First-principles data

Mn3Si [P63/mmc] by DFT-LDA (remark: not the ground state; doubtful: it includes the strain energy of another functional's geometry) → formation energy -0.21 eV per atom; vs experiment: Mn3Si (Fm-3m): formation enthalpy -103 kJ/mol (298 K)
NaAcTe<sub>2</sub> [#194] by PBEsol+SOC (remark: doubtful: it includes the strain energy of another functional's geometry) → formation energy -1.30 eV per atom
Co5In3 [Im-3m] by MACE-MPA-0 (machine-learned potential) → formation energy 0.22 eV per atom
Ta<sub>5</sub>Ru [#65] by BEEF-vdW → formation energy -0.17 eV per atom
TlPbTeCl [R3m] by vdW-DF-cx → formation energy -0.67 eV per atom
In<sub>4</sub>GaP<sub>3</sub>As<sub>2</sub> [#160] by PET-MAD-S 1.6 (machine-learned potential) → formation energy -0.36 eV per atom
InTlAl<sub>3</sub>Sb<sub>5</sub> [#44] by DFT-LDA (remark: doubtful: it includes the strain energy of another functional's geometry) → formation energy -0.05 eV per atom
Na4Cu2PSb [Amm2] by MS1 (remark: doubtful: it includes the strain energy of another functional's geometry) → formation energy -0.34 eV per atom